DFT results

| formula | case | method | remark | computed mean energy of the P p level in the gap above the valence band edge [eV] | computed minimum energy of the P p in-gap band above the VBM [eV] | computed P p gap-level top, E − EV [eV] | occupation of the in-gap P p state [%] | phosphorus share of the phosphorus p level in the band gap [%] |
|---|---|---|---|---|---|---|---|---|
| β-phase Ga2O3 (C2/m) at a doping level of 3.2×10²¹ cm⁻³ (P substituting for 8.33% of the Ga atoms) | neutral dopant in a periodic supercell, site coordinated by 4 O, undoped r2SCAN lattice parameters, Cs site symmetry, without SOC | DFT-r2SCAN | not checked against measurements; another form is close in energy, and other methods may prefer it | 1.88 | 1.57 | 2.08 | 100 | 32 |